Simulation summary

formula & space group & case & method & remark & result \\
\hline
tetragonal Zr$_{3}$GeO$_{8}$ & I$\bar{4}$2m, tetragonal & Mo$_{\mathrm{Ge}}$, 1/4 substitution & r2SCAN & - & lattice parameter a 5.032 angstrom; c-axis lattice parameter 10.47 angstrom; average bond length at the dopant site (4 nearest neighbors) 1.930 angstrom; relative change in volume per atom 0.503 % \\
cubic IrNaK$_{2}$H$_{6}$ & Fm$\bar{3}$m, cubic & (110) surface plane, 5.7 Å thick film & HISS & - & calculated bandgap 3.70 eV \\
rhombohedral Cu$_{2}$Sb$_{3}$ & R$\bar{3}$c, rhombohedral & (11$\bar{2}$0) surface plane, 14.0 Å thick film & PBEsol & - & surface energy 0.62 J/m² \\
triclinic SnPb$_{2}$SeTe$_{2}$ & P1, triclinic & V$_{\mathrm{Te}}^{0}$ (site 2 of 4), 24-atom cell, chemical potentials of the pure elements & r2SCAN & doubtful: it includes the strain energy of another functional's geometry & formation energy 2.01 eV \\
tetragonal PdPt$_{8}$ & I4/mmm, tetragonal & - & HSEsol & - & calculated bandgap 0.00 eV \\
KCuTe & P-6m2 & - & PBEsol & without LO-TO splitting & highest-frequency Γ mode without LO–TO splitting 191 1/cm \\
HfSc$_{5}$N$_{4}$ & - & (100) thin film, around 13 Å in thickness, indices relative to the ordered structure's axes, outermost Sc exchanged for Al & PBEsol & - & work function Φ 3.69 eV \\
Fe5B2Si & I4/mcm & Co substituting for Fe (3-fold site), 1 in 20 & HSE06 & - & N(E) within ~0.4 eV of E$_{F}$ 0.281 states/eV per atom; spin polarization P close to the Fermi level -31.94 %; total spin moment per cell 49.34 Bohr magnetons; maximum local spin moment 2.877 Bohr magnetons \\